Calculations on Bi on Ti's site in tetragonal BaTiO3 (space group P4mm) (with the pure elements as reservoirs) with r2SCAN with HSE06 band edges (remark: the perfect host is probably unstable at 0 K; not checked against measurements) yield a defect formation energy with EF halfway between the VBM and CBM of 7.74 eV and a lowest-formation-energy charge state at midgap of 1 e.
With r2SCAN+rVV10 with HSE06 band edges, we obtain for an interstitial oxygen atom in Ge4SeS3 (space group P-1, No. 2) (ordered compound, μi set to the pure elements) (remark: a lower state may be missing; not checked against measurements) a defect formation energy with EF halfway between the VBM and CBM of -1.42 eV and a lowest-formation-energy charge state at midgap of 0.00 e.
Calculations on an interstitial magnesium atom in luzonite Ga3AlAs4 (space group P-43m, No. 215) (ordered compound, μi set to the pure elements) with r2SCAN with HSE06 band edges (remark: a lower state may be missing; not checked against measurements) yield a defect formation energy with EF halfway between the VBM and CBM of 1.28 eV and a lowest-formation-energy charge state at midgap of 2 e.
Calculations on an interstitial silicon atom in GaAlSb2 (space group P-4m2, No. 115) (ordered compound, μi set to the pure elements) with rev-vdW-DF2 with HSE06 band edges (remark: a lower state may be missing; not checked against measurements) yield a defect formation energy with EF halfway between the VBM and CBM of 2.73 eV and a lowest-formation-energy charge state at midgap of 2 e.
With r2SCAN with HSE06 band edges, we obtain for beryllium substituting for aluminum in InAl3P4 (space group P-43m, No. 215) (ordered compound, μi set to the pure elements) (remark: not checked against measurements) a defect formation energy with EF halfway between the VBM and CBM of 1.12 eV and a lowest-formation-energy charge state at midgap of -1 e.
With r2SCAN with HSE06 band edges, we obtain for germanium substituting for gallium in GaAl3P4 (space group P-43m, No. 215) (ordered compound, μi set to the pure elements) (remark: not checked against measurements) a defect formation energy with EF halfway between the VBM and CBM of 1.03 eV and a lowest-formation-energy charge state at midgap of 1 e.
Calculations on Ir on Ga's site in GaAl7N8 (space group Cm) (an ordered alloy, with the pure elements as reservoirs) with rev-vdW-DF2 with HSE06 band edges (remark: not checked against measurements) yield a defect formation energy with EF halfway between the VBM and CBM of 5.84 eV and a lowest-formation-energy charge state at midgap of 0.00 e.
With rev-vdW-DF2 with HSE06 band edges, we obtain for fluorine substituting for oxygen in MgZnO2 (space group Pmc2_1, No. 26) (ordered alloy, lattice site 2a, coordination shell Mg ×2, Zn ×2 at avg. 1.98 Å, μi = μi(pure element)) (remark: not checked against measurements) a defect formation energy with EF halfway between the VBM and CBM of -1.29 eV and a lowest-formation-energy charge state at midgap of 1 e.